Sr₃Zr₂O₇ [Cmcm]
functional: r2SCAN meta-GGA
V/N: 14.8 A^3/atom

Na₃Mg₂Ga₉ [Immm]
functional: r2SCAN meta-GGA
V/N: 19.8 A^3/atom